Crystal & Case & Method & Remark & Energy of the heaped or upright form less the flat-lying form [eV] \\
\hline
Mn_2/NH-TiN(111) (full NH layer on the next N sites) & unreacted with the surface & RPBE & the same calculation in r2SCAN+rVV10 missed its lab check; an idealized termination & 0.42 \\
Cu_2 cluster on hydroxylated α-Al$_{2}$O$_{3}$(0001) with 15.3 bridging OH groups per nm² & unreacted with the surface & r2SCAN+rVV10 & this method missed its lab check; may include a change of the surface itself & -0.93 \\